{"compound": "tetragonal lutetium tantalate", "space_group": "No. 141", "method": "HSE06 hybrid DFT", "computed VBM–CBM gap [eV]": 6.0}
{"compound": "SrTa2O6", "space_group": "P4/mmm", "method": "optB88-vdW", "ΔEf [eV atom⁻¹]": -3.5}